Compound; Symmetry; Theory; Formation energy [eV/atom]
Cs2Cu2ZrTe4; No. 21; r²SCAN; -0.92